Simulation summary

Crystal  Space group  System  Method  Remark  Result
palladium  -  Ta substitutional, Ta doping level: 1.85%  SCAN+rVV10  -  density of states within about 0.4 eV of the Fermi level 1.578 states/eV per atom
monoclinic HfY$_5$P$_6$  C2/m, No. 12  S-on-P substitution (site 1 of 2), substituted fraction x = 1/18  HSE  doubtful: the average over energy may be far from the value at the Fermi level itself, and can even change the other way  density of states within about 0.4 eV of the Fermi level 0.169 states/eV per atom
triclinic TaNb$_4$TiC$_6$  P1, No. 1  S-on-C substitution (next to 3 Nb, 1 Ta and 2 Ti), substituted fraction x = 1/18  BEEF-vdW  -  density of states within about 0.4 eV of the Fermi level 0.347 states/eV per atom
Rh2InSi  P4/mmm  Sn substituting for In, 1 in 8  BEEF-vdW  -  density of states within about 0.4 eV of the Fermi level 0.365 states/eV per atom
L10 PdMn  P4/mmm, No. 123  Ge-on-Pd substitution, substituted fraction x = 1/16  r²SCAN  -  density of states within about 0.4 eV of the Fermi level 0.372 states/eV per atom; net spin moment of the cell 0.000 μB; largest spin moment on one atom 4.218 μB
orthorhombic AuCu$_5$Pt$_4$Ba$_2$  Cmmm, No. 65  -  r2SCAN+SOC  -  density of states within about 0.4 eV of the Fermi level 0.413 states/eV per atom; energy of mixing from BaPt2Au3 and BaPt2Cu3 in the P6/mmm structure -11.65 meV/atom
rhombohedral Sn$_4$Ni$_2$Pd  R$\bar{3}$m, No. 166  -  r2SCAN+rVV10  -  density of states within about 0.4 eV of the Fermi level 0.342 states/eV per atom
Ru2Ni3CuAl6  P4mm  -  r2SCAN+SOC  -  density of states within about 0.4 eV of the Fermi level 0.398 states/eV per atom
monoclinic YBa$_2$S$_3$  C2/m, No. 12  -  GGA-PBEsol  -  density of states within about 0.4 eV of the Fermi level 0.306 states/eV per atom; shear modulus (Hill average) 35.19 GPa; Young's modulus (Hill average) 88.59 GPa; Poisson's ratio (Hill average) 0.259; longitudinal speed of sound in a polycrystal 4.781 km/s; transverse speed of sound in a polycrystal 2.728 km/s
hexagonal Zn$_2$Sc  P$\bar{6}$2m, No. 189  Ti-on-Sc substitution, substituted fraction x = 1/9  HSE  -  density of states within about 0.4 eV of the Fermi level 0.377 states/eV per atom
orthorhombic Ta$_2$SrNaO$_6$  Cmmm, No. 65  -  r²SCAN  -  density of states within about 0.4 eV of the Fermi level 0.174 states/eV per atom
VTi$_2$Hf$_2$Se$_{10}$  -  As-on-Se substitution (next to 1 Hf and 2 Ti) in a sheet, As doping level: 10%  GGA-PBEsol  -  density of states within about 0.4 eV of the Fermi level 0.423 states/eV per atom; spin polarisation near the Fermi level 17.14 %; net spin moment of the cell 0.728 μB; largest spin moment on one atom 0.686 μB